compound; case; functional; remark; result
freestanding (101)-oriented tetragonal HfO₂ (P42/nmc) thin film with a thickness of 3 cation layers; Miller indices referred to a 3.6 × 3.6 × 5.2 Å cell, clean surface; one-shot HSE06 on r2SCAN+rVV10 orbitals and geometries; "not checked against measurements; the k-mesh can miss a band edge"; electron affinity measured from the bulk E_C to the mean of the two surface vacuum levels 2.06 eV
free-standing (100) slab of polar orthorhombic (Pca21) ZrO₂ with 6 cation layers; polar c axis, 1 × (3 O → 2 N) per 26 Å² cell on each surface; HSE06 on r2SCAN+rVV10 geometries; "not checked against measurements; the k-mesh can miss a band edge"; "electron affinity (E_vac − bulk E_C), higher-E_vac face 2.79 eV; electron affinity from the bulk CBM at the surface with the lower vacuum level 2.75 eV"